Computed values

Calculations on an O atom (bonded to 2 Ga and 1 Zn; 3.82 Å from the defect) at an O vacancy (charge 0; the missing O was bonded to 3 In and 1 Zn; nearest metals In at 1.9 Å, Zn at 1.9 Å, In at 2.1 Å, In at 3.2 Å and Zn at 3.5 Å) in amorphous InGaZnO_x (In/Ga/Zn molar ratio 3/2/1) with LAK on r2SCAN geometries (remark: such values missed their lab check; a learned potential made the glass; it may ionize in a larger cell) yield a ¹⁷O quadrupolar coupling constant C_Q of 4.68 MHz.
With DFT (r2SCAN), we obtain for a Zn atom (neighbours O at 2.11, 2.11, 2.16 and 2.37 Å; H at 1.59 Å; nearest metal Zn at 2.75 Å; 1.59 Å from the defect) at interstitial H (charge -1; as H on metal; nearest metals Zn at 1.6 Å, Zn at 2.2 Å, Zn at 2.7 Å, In at 2.8 Å and Zn at 3.0 Å) in amorphous In-Zn oxide (In:Zn = 2:1) (remark: such values missed their lab check; a learned potential made the glass; usually not the lowest form at this charge; includes a lasting rearrangement of the glass) a zinc-67 quadrupolar coupling C_Q of -21.1 MHz and an EFG asymmetry parameter η of 0.75.
Calculations on Cr_La in hexagonal lanthanum sesquioxide (space group P-3m1, no. 164) (charge -2, spin 5/2, about C1 symmetry, nucleus: La with 8 O at 2.35 to 2.92 Å, 5.52 Å from the atom with the most spin) with DD-PBE0 on HSE06 geometries (remark: this charge is never the stable one; the ground state is unsure) yield a spin-up minus spin-down electron count in the atom's Voronoi cell of 0.004 electrons.
Calculations on Na diffusing interstitially in NbC (columbium carbide) (space group Fm-3m, no. 225) with RPBE on r2SCAN geometries (remark: not checked against measurements; the ideal crystal is unstable in this method; sensitive to the numerical settings) yield a barrier to long-range 3D migration of 1.65 eV, a solution energy at the highest saddle point, relative to bulk Na of 10.78 eV and an activation energy for migration as a true interstitial, with no stop on a host atom's site of 0.74 eV.
Calculations on the reaction Si-CH3 + H2S → Si-SH + CH4 of one molecule with one Si-CH3 bond in low-k organosilicate glass (SiCOH) with a 1:1 CH3:Si ratio (Si22C22O33H66 supercell) (representative Si–C bond (1.84 Å), attacked Si bonded to O at 1.62, 1.63 and 1.63 Å and to C at 1.84 Å, leaving C with 3 H and 1 Si at 111°, 111° and 111° to the bond) with PBE0-D3(BJ) on r2SCAN+rVV10 geometries (remark: barely checked against measurements; the glass is a bond-switching model; probably about 0.2 eV too low, to judge by coupled cluster on molecules) yield a reaction barrier measured from the free molecule and the empty glass of 2.37 eV and an activation energy relative to the molecule's lowest-energy state next to the bond of 2.64 eV.
Calculations on the Al_Sn-Ga_Sn associate in cassiterite (tin(IV) oxide) (charge-state-specific ground-state geometry) with DFT (r2SCAN) (remark: not checked against measurements) yield a ΔV_rel (q = -1, E_F = E_V) of -11.8 Å3 and a relaxation volume for q = -1, E_F at the CBM of -20.3 Å3.
Calculations on a Si dangling bond (backed by three C) with added SH (charge 0; 0.8 Å into the amorphous SiO2 from the interface at the Si face (0001) of 4H-SiC; nearest its centre are S at 0.8 Å, H at 1.3 Å and Si at 1.7 Å) in a stack of SiO2 on the (0001) and (000-1) surfaces of 4H-SiC with PBEsol on HSE06 geometries (remark: atoms' shifts narrowly missed their lab check; one small model of the interface) yield a defect-induced initial-state ΔE_B(Si 2p) for one atom at a distance of 3.5 Å from the defect center of -0.20 eV, a defect-induced initial-state ΔE_B(O 1s) for one atom at a distance of 3.6 Å from the defect center of 0.03 eV, a defect-induced initial-state ΔE_B(O 1s) for one atom at a distance of 3.8 Å from the defect center of -0.32 eV, a defect-induced initial-state ΔE_B(Si 2p) for one atom at a distance of 3.8 Å from the defect center of 0.03 eV, a defect-induced initial-state ΔE_B(Si 2p) for one atom at a distance of 4.3 Å from the defect center of -0.06 eV and a defect-induced initial-state ΔE_B(Si 2p) for one atom at a distance of 4.5 Å from the defect center of 0.23 eV.
Calculations on an O atom (bonded to 1 Ga and 2 Zn; 3.04 Å from the defect) at an O vacancy (charge 0; the missing O was bonded to 2 Ga and 2 Zn; nearest metals Ga at 1.5 Å, Zn at 1.5 Å, Ga at 1.9 Å, Zn at 2.9 Å and Ga at 3.5 Å) in amorphous oxide of Ga and Zn in the atomic ratio 1:2 with DFT (r2SCAN) (remark: not checked against measurements; a learned potential made the glass; with the core hole its sign may differ) yield an initial-state O 1s core-level binding energy shift relative to the O average in the defect-free film of -0.87 eV and a change in the atom's initial-state O 1s binding energy on introducing the defect of -0.18 eV.